## gas-phase dissociative ionization e⁻ + ZrH(iPr)3 → ZrH(iPr)2 + iPr⁺ + 2 e⁻
ωB97M-V//ωB97X-D3(BJ) results
remark: not checked against measurements
thermochemical threshold at 0 K: 9.99 eV

## reaction ZrCl3(NCO)(g) + e⁻ → ZrCl3⁺(g) + NCO(g) + 2e⁻
CCSD(T)//ωB97X-D3(BJ) results
remark: not checked against measurements
thermochemical threshold at 0 K: 12.95 eV

## gas-phase dissociative ionization e⁻ + ZrCl2(NMe2) → ZrCl2 + NMe2⁺ (rearranged) + 2 e⁻
CCSD(T)//ωB97X-D3(BJ) results
remark: not checked against measurements
thermochemical threshold at 0 K: 10.00 eV

## the gas-phase dissociative electron attachment e⁻ + VCl3(OSiMe3) → VCl2(OSiMe3)⁻ + Cl
r2SCAN-D4//ωB97X-D3(BJ) results
remark: not checked against measurements
thermochemical threshold at 0 K: 1.62 eV

## gas-phase dissociative ionization e⁻ + Hf(NH2)3(NMe2) → Hf(NH2)3 + NMe2⁺ (rearranged) + 2 e⁻
CCSD(T)//ωB97X-D3(BJ) results
remark: not checked against measurements
thermochemical threshold at 0 K: 9.82 eV

## gas-phase dissociative ionization e⁻ + ScCl3(PMe3) → ScCl2(PMe3) + Cl⁺ + 2 e⁻
r2SCAN-D4//ωB97X-D3(BJ) results
remark: not checked against measurements
thermochemical threshold at 0 K: 18.52 eV

## gas-phase dissociative ionization e⁻ + SeCl(NEt2) → SeCl⁺ + NEt2 + 2 e⁻
B2GP-PLYP-D3(BJ)//ωB97X-D3(BJ) results
remark: not checked against measurements
thermochemical threshold at 0 K: 11.63 eV

## gas-phase dissociative electron attachment e⁻ + S(NEt2)2 → S(NEt2) + NEt2⁻
B2GP-PLYP-D3(BJ)//ωB97X-D3(BJ) results
remark: not checked against measurements
thermochemical threshold at 0 K: 1.24 eV

## gas-phase dissociative electron attachment e⁻ + Cu(hfac)2 → Cu(hfac)⁻ + hfac, hfac: hexafluoroacetylacetonato
PBE0-D3(BJ)//ωB97X-D3(BJ) results
remark: not checked against measurements
thermochemical threshold at 0 K: 1.77 eV

## gas-phase dissociative ionization e⁻ + MgCp(iPr) → MgCp⁺ + iPr + 2 e⁻
ωB97M-V//ωB97X-D3(BJ) results
remark: not checked against measurements
thermochemical threshold at 0 K: 8.74 eV

## the gas-phase dissociative electron attachment e⁻ + FeCpMe(CO)2 → FeCp(CO)2⁻ + CH3
B2GP-PLYP-D3(BJ)//ωB97X-D3(BJ) results
remark: not checked against measurements; the double hybrid and the other functionals disagree
thermochemical threshold at 0 K: -0.64 eV

## the gas-phase dissociative ionization e⁻ + GaMe(NHtBu) → Ga(NHtBu) + CH3⁺ + 2 e⁻
CCSD(T)//ωB97X-D3(BJ) results
remark: not checked against measurements
thermochemical threshold at 0 K: 10.90 eV

## gas-phase dissociative ionization e⁻ + Pt(CO)2(CNMe) → Pt(CO)2⁺ + CNMe + 2 e⁻, CNMe: methyl isocyanide
CCSD(T)//ωB97X-D3(BJ) results
remark: not checked against measurements
thermochemical threshold at 0 K: 10.15 eV

## the gas-phase dissociative electron attachment e⁻ + AuMe(PF3) → Au(PF3) + CH3⁻
CCSD(T)//ωB97X-D3(BJ) results
remark: not checked against measurements
thermochemical threshold at 0 K: 3.28 eV

## the gas-phase dissociative electron attachment e⁻ + ScEt2(OH) → ScEt2 + OH⁻
PBE0-D3(BJ)//ωB97X-D3(BJ) results
remark: not checked against measurements
thermochemical threshold at 0 K: 3.91 eV

## gas-phase dissociative electron attachment e⁻ + TaCl5(NCMe) → TaCl4(NCMe)⁻ (rearranged) + Cl, NCMe: acetonitrile
PBE0-D3(BJ)//ωB97X-D3(BJ) results
remark: not checked against measurements
thermochemical threshold at 0 K: 0.81 eV

## gas-phase dissociative electron attachment e⁻ + SbH2(NHtBu) → SbH(NHtBu) + H⁻
B2GP-PLYP-D3(BJ)//ωB97X-D3(BJ) results
remark: not checked against measurements
thermochemical threshold at 0 K: 2.05 eV

## gas-phase dissociative ionization GeH3(hmds) + e⁻ → GeH3 + hmds⁺ (rearranged) + 2 e⁻, hmds: bis(trimethylsilyl)amido
ωB97M-V//ωB97X-D3(BJ) results
remark: not checked against measurements
thermochemical threshold at 0 K: 9.34 eV

## the gas-phase dissociative ionization e⁻ + HfH(NMe2)3 → HfH(NMe2)2 + NMe2⁺ (rearranged) + 2 e⁻
r2SCAN-D4//ωB97X-D3(BJ) results
remark: not checked against measurements
thermochemical threshold at 0 K: 10.02 eV

## the gas-phase dissociative ionization e⁻ + ScEt2(OH) → ScEt(OH)⁺ + C2H5 + 2 e⁻
B2GP-PLYP-D3(BJ)//ωB97X-D3(BJ) results
remark: not checked against measurements
thermochemical threshold at 0 K: 8.43 eV

## gas-phase ion-pair formation e⁻ + LaH(NMe2)2 → La(NMe2)2⁺ + H⁻ + e⁻
PBE0-D3(BJ)//ωB97X-D3(BJ) results
remark: not checked against measurements
thermochemical threshold at 0 K: 6.81 eV

## gas-phase ion-pair formation e⁻ + Ta(vinyl)Cl4 → TaCl4⁻ + C2H3⁺ + e⁻
CCSD(T)//ωB97X-D3(BJ) results
remark: not checked against measurements; a ground state's spin is unsure
thermochemical threshold at 0 K: 9.54 eV

## gas-phase ion-pair formation e⁻ + SeMe(OSiMe3) → SeMe⁻ + OSiMe3⁺ (rearranged) + e⁻
ωB97M-V//ωB97X-D3(BJ) results
remark: not checked against measurements
thermochemical threshold at 0 K: 7.05 eV

## gas-phase dissociative electron attachment e⁻ + MoCl2(NCMe) → MoCl(NCMe)⁻ (rearranged) + Cl, NCMe: acetonitrile
PBE0-D3(BJ)//ωB97X-D3(BJ) results
remark: not checked against measurements
thermochemical threshold at 0 K: 2.69 eV

## gas-phase DEA reaction AsCl2(NiPr2) + e⁻ → AsCl(NiPr2)⁻ + Cl
PBE0-D3(BJ)//ωB97X-D3(BJ) results
remark: not checked against measurements
thermochemical threshold at 0 K: 1.94 eV

## gas-phase dissociative electron attachment e⁻ + Y(vinyl)3 → Y(vinyl)2⁻ + C2H3
r2SCAN-D4//ωB97X-D3(BJ) results
remark: not checked against measurements
thermochemical threshold at 0 K: 2.79 eV

## gas-phase dissociative ionization e⁻ + SiMe(NMe2)3 → SiMe(NMe2)2 + NMe2⁺ (rearranged) + 2 e⁻
r2SCAN-D4//ωB97X-D3(BJ) results
remark: not checked against measurements
thermochemical threshold at 0 K: 9.78 eV

## gas-phase dissociative ionization e⁻ + La(NH2)(NEtMe)2 → La(NH2)(NEtMe) + NEtMe⁺ (rearranged) + 2 e⁻
PBE0-D3(BJ)//ωB97X-D3(BJ) results
remark: not checked against measurements
thermochemical threshold at 0 K: 8.57 eV

## gas-phase dissociative ionization e⁻ + CoH(cod) → Co(cod)⁺ + H + 2 e⁻, cod: 1,5-cyclooctadiene
B2GP-PLYP-D3(BJ)//ωB97X-D3(BJ) results
remark: not checked against measurements; the double hybrid and the other functionals disagree; a ground state's spin is unsure; spin-contaminated; an electronic state is unsure
thermochemical threshold at 0 K: 7.16 eV

## the gas-phase dissociative ionization e⁻ + HfCl3(hmds) → HfCl2(hmds) + Cl⁺ + 2 e⁻, hmds: bis(trimethylsilyl)amido
B2GP-PLYP-D3(BJ)//ωB97X-D3(BJ) results
remark: not checked against measurements
thermochemical threshold at 0 K: 18.20 eV

## gas-phase channel e⁻ + SbCl3·C4H8O → SbCl3 + C4H8O•⁺ + 2 e⁻, thf: tetrahydrofuran
r2SCAN-D4//ωB97X-D3(BJ) results
remark: not checked against measurements
thermochemical threshold at 0 K: 9.35 eV

## gas-phase dissociative ionization e⁻ + MnCp(CO)(N2) → MnCp(N2) + CO⁺ + 2 e⁻
PBE0-D3(BJ)//ωB97X-D3(BJ) results
remark: not checked against measurements; a ground state's spin is unsure
thermochemical threshold at 0 K: 15.02 eV